Calculated properties

Compound & Space group & Case & Functional & Remark & Result \\
\hline
orthorhombic WReS$_4$ & Pmmn, no. 59 & nanosheet, 3L & HSE06 & - & DOS within ~0.2 eV of E$_F$ 0.354 states/eV per atom \\
monoclinic K$_2$N$_2$Cl(010) slab & C2/m, no. 12 & 6.3-Å-thick slab & HSE06 & doubtful: it includes the strain energy of another functional's geometry & surface energy 0.21 J m⁻² \\
GeTe & - & neutral Ge vacancy in a sheet, 36-atom cell, Ge-rich & LDA & doubtful: it includes the strain energy of another functional's geometry & defect formation energy 1.33 eV \\
double perovskite La$_2$FeCoO$_6$(11$\bar{2}$0) slab & R$\bar{3}$, no. 148 & 5.4-Å-thick slab & HSE06 & - & EA 3.54 eV \\
hexagonal La$_2$Cu$_9$Mn$_3$P$_7$ & P$\bar{6}$, no. 174 & Te-on-P substitution (Te$_{P}$) (next to 3 Cu and 6 Mn), on 1 of 14 sublattice sites & PBEsol & not the ground state & DOS within ~0.4 eV of E$_F$ 0.430 states/eV per atom; near-E$_F$ spin polarization -16.80 %; total spin magnetic moment of the cell 21.37 μB; maximum spin magnetic moment on a single atom 3.174 μB \\
CrCu8 & I4/mmm & (001) surface, 3.6 Å film & HSE06 & doubtful & E$_{vac}$ − E$_F$ 4.38 eV \\
InAl3P3Sb & R3m & (11-20) surface, 10.1 Å film & HSE06 & - & computed smallest direct gap 1.507 eV \\
triclinic SeS$_7$ & P1, no. 1 & - & HSE06+D3(BJ) & - & m$_e$* 0.70 m₀ \\
LiBi3O4At2 & Amm2 & - & PET-MAD-S 1.6+D3(BJ) (machine-learned potential) & - & volume 21.4 A^3/atom \\
hexagonal LaNiCu$_2$ & P6$_3$/mmc, no. 194 & - & rSCAN & - & DOS within ~0.4 eV of E$_F$ 0.667 states/eV per atom \\
orthorhombic NbCo$_8$ & Immm, no. 71 & - & PBEsol+DMFT & - & maximum long-time d-shell magnetic moment in the paramagnetic phase 0.618 μB; maximum instantaneous local moment of a d shell 1.740 μB; mass enhancement factor 2.005 \\
Pd4Se3S5 & P3m1 & - & PET-OMat-S (machine-learned potential) & doubtful: it includes the strain energy of another functional's geometry & mixing energy relative to PdSe$_2$ and PdS$_2$ in the P$\bar{3}$m1 structure 6.847 meV per atom \\